Calculated properties

formula & case & method & remark & result \\
\hline
Al/Pt-terminated B20 PtAl(100) with a flat, clean surface & cut with its top layer 0.92 Å above the next (Al/Pt) layer, termination variant 1, primitive surface cell & LAK + Boltzmann transport & the same calculation in r2SCAN missed its lab check on pure metals; leaves out conduction by topological surface states & 1 - p (0 for a specular surface) 0.415; surface-scattering contribution to the resistivity–thickness product per surface, thick-film limit, averaged over current directions 32.19 μΩ cm nm; Δρ·t per surface in the large-thickness limit (current along the higher-conductivity of two perpendicular in-plane axes) 29.99 μΩ cm nm; additional resistivity × thickness (Δρ·t) due to one surface of a thick film, with current flowing along the higher-resistance of two perpendicular surface axes 34.40 μΩ cm nm; fraction of drift momentum lost in electron scattering, 1 - p, before relaxation (0 if specular) 0.392; Δρ·d per surface, thick-film limit, p = 0 77.54 μΩ cm nm \\
bcc Mo asymmetric Σ75 (3 -4 0)/(2 -11 10) GB, 52.2° misorientation, with interstitial N & site ranked 18 of 147 from the most stable by a learned potential, 0.67 solute atoms per nm² & PBEsol + Landauer transport & the same calculation in r2SCAN missed its lab check on pure metals' clean boundaries & RA_doped − RA_clean 0.034 fΩ m²; RA 0.940 fΩ m²; mean reflection coefficient for electrons arriving from the (3 -4 0) grain 53.7 %; mean reflection coefficient for electrons arriving from the (2 -11 10) grain 53.0 %; area-normalized Landauer conductance 0.5674 ×10¹⁵ S/m² \\
reaction Ti(N(CH3)2)* → Ti* + N(CH3)2* on Si/Ti-terminated Ti5Si3(0001) & - & harmonic transition-state theory on optB88-vdW//rev-vdW-DF2 & the same calculation in rev-vdW-DF2 missed its lab check on barriers; the program warned about an electronic state & log10(kf/s⁻¹) at 200 °C 6.0; log10(kf/s⁻¹) at 300 °C 7.2; log10(kf/s⁻¹) at 400 °C 8.1; log10 of the reverse rate coefficient in s⁻¹ per surface site at 300 °C, for unit coverages of the reacting species 7.8 \\
aluminum- and gallium-doped Pca2_1 Hf0.5Zr0.5O2 with the two dopants on 6.25% and 6.25% of the cation sites respectively and 3.12% of the O sites vacant for charge compensation & stress-free, one quasi-random Hf14Zr14Al2Ga2O62 cell, uniform polarization reversal with oxygen crossing the cation planes, through Pbcm & r2SCAN+rVV10 & this method missed its lab check; the polar phase is strongly distorted; includes an atom's hop to another site; real films switch at far lower fields & Ec,int from the path's maximum slope, forward direction 23.7 MV/cm; Ec (intrinsic, max. path slope, backward) 13.5 MV/cm \\
electron attachment to an isolated MoCl5(OH) molecule with dissociation into neutral MoCl5 and the OH⁻ anion & - & B2GP-PLYP-D3(BJ)//ωB97X-D3(BJ) & not checked against measurements & 0 K thermochemical threshold energy 0.44 eV \\
clean (111) surface of rhodium & Cl atom (bonded to Si, and to Rh of the surface) of intact adsorbed SiCl2, coverage 1.01 per nm² & PBEsol ΔSCF on r2SCAN+rVV10 geometries & not checked against measurements; at best metastable, as a reacted form is lower & Cl 2p3/2 BE shift (after adding the work function of the surface without adsorbates, reference: Cl attached to Si in SiCl2 vapor) -2.11 eV \\
gaseous BH2(NCO) & name: (isocyanato)borane & ωB97M-V//ωB97X-D3(BJ) & not checked against measurements & vertical ionization energy 10.98 eV; IP_ad 10.58 eV; adiabatic electron affinity 0.20 eV; VDE (anion) 0.30 eV \\
alpha-tellurium dioxide & substitutional Ge on the Te site & DFT-HSE06 & - & dNN(Ge–O) at q = 0 1.72 Å; Ge dopant offset from the lattice site at q = 0 0.51 Å; dNN(Ge–O) at q = -2 1.91 Å; Ge dopant offset from the lattice site at q = -2 0.02 Å \\
gas-phase reaction Mg(thd)2 + HF → MgF(thd) + Hthd & thd: 2,2,6,6-tetramethyl-3,5-heptanedionato & ωB97M-V//PBE0-D3(BJ) & not checked against measurements & ΔH_rxn at 298 K 71.8 kJ mol⁻¹; reaction free energy at 298 K and 1 bar 53 kJ mol⁻¹; reaction free energy at 500 K and 1 bar 39 kJ mol⁻¹; reaction free energy at 700 K and 1 bar 25 kJ mol⁻¹ \\
InGaZnO4 in a low-density amorphous state at 4.75 g/cm³ & O atom (bonded to 1 In and 2 Ga; 3.08 Å from the defect) at an O vacancy (charge 0; the missing O was bonded to 1 In, 1 Ga and 1 Zn; nearest metals In at 1.7 Å, Ga at 1.7 Å, Zn at 2.4 Å, Ga at 3.0 Å and Zn at 3.7 Å) & DFT-r2SCAN & such values missed their lab check; a learned potential made the glass & NQCC C_Q for ¹⁷O 4.67 MHz; EFG asymmetry parameter η 0.54 \\
clean Si(100)-p(2×2) surface with asymmetric dimers & N atom (bonded to 2 C and Hf, and to Si of the surface; one of 2 alike) of intact adsorbed HfCp(NMe2)3, coverage 0.85 per nm² & r2SCAN ΔSCF on r2SCAN+rVV10 geometries & its lab check passed, but had no case like this; partly dissociated, with a bond stretched by over 18% & N 1s core ionization energy (relative to the vacuum level of the surface with no adsorbate, calibrated using one experimental peak) 404.58 eV \\
gaseous B(NEt2)3 & - & PBE0-D3(BJ) & - & d_B-N (central atom-ligand bond) 1.439 Å; partial charge on the central B from IAO population analysis 0.34 e; net atomic charge of the central boron atom by Bader partitioning 2.24 e \\